TS geometry for migration of atomic oxygen into Pt(111), adsorbed O at 14.8 nm⁻² (7/cell), least-bound atom only, rest left on the surface, connecting its best site in the top 2.15 Å with its best site 2.15–4.3 Å into the slab / rev-vdW-DF2 (remark: the saddle leads to a state with a displaced host atom) / frozen-host vibration frequency of the oxygen atom for the softer of its two modes transverse to the path 367 cm⁻¹ / wavenumber ν̃ of the higher of two localised O modes across the path in a static lattice 482 cm⁻¹
the aqueous half-reaction [GeCl2(OH)3]⁻ + 2 H⁺ + 2 e⁻ ⇌ [GeCl2(OH)]⁻ + 2 H2O / ωB97M-V/C-PCM//B3LYP-D4 with no outer waters (remark: the same calculation in ωB97M-V/SMD missed its lab check) / standard reduction potential vs. SHE -0.03 V
adsorbed SiFN(CH3)2 on Ni–Si-terminated NiSi(010) (lattice constants ordered b < a < c) / RPBE//rev-vdW-DF2 (remark: the same calculation in rev-vdW-DF2 missed its lab check) / ΔEf (references: CH4(g), NH3(g), SiH4(g), HF(g), H2(g)) 0.12 eV
tetragonal TiAlN2 (I4_1/amd), Os interstitial, chemically ordered alloy / r²SCAN (remark: not checked against measurements) / dissolution energy of Os, referenced to bulk Os 10.55 eV